First-principles data

| crystal | space group | theory | remark | magnetic moment per atom [μB/atom] | measured |
|---|---|---|---|---|---|
| LaCu3O6 | C2/c | r2SCAN meta-GGA | - | 0.00 | - |
| MnSe2 | Pnnm | r²SCAN+rVV10 | - | 0.00 | MnSe2 (P-3m1): saturation moment per atom = 1.3 μB (monolayer, film, approximate, MBE-grown on GaSe-seeded GaAs) |
| LuAlB2O6 | C2/c | r2SCAN meta-GGA | - | 0.00 | - |
| Ba2CaRuSb3 | P1 | r2SCAN meta-GGA | - | 0.00 | - |
| Ni2ZnAs2 | P-1 | r²SCAN+rVV10 | - | 0.00 | - |
| FeCo8Ir3B4 | Pm | r2SCAN meta-GGA | - | 0.98 | - |
| Al4TaV3B2O16 | P2/m | HSE06 hybrid DFT | the magnetic order is undecided | 0.00 | - |
| Si2B11P | Cm | r2SCAN meta-GGA | - | 0.00 | - |